DFT results

## surface reaction CHCH(C)O_ads → CHCHO_ads + C_ads over Ir(211)
harmonic transition-state theory on r²SCAN+rVV10//rev-vdW-DF2 results
remark: the same calculation in rev-vdW-DF2 missed its lab check on barriers
base-10 logarithm of the forward reaction rate constant in s⁻¹ at 200 °C: 6.8
base-10 logarithm of the forward reaction rate constant in s⁻¹ at 300 °C: 7.9
base-10 logarithm of the forward reaction rate constant in s⁻¹ at 400 °C: 8.7
log10 of the backward rate constant in site⁻¹ s⁻¹ at 300 °C and unit coverages: 1.1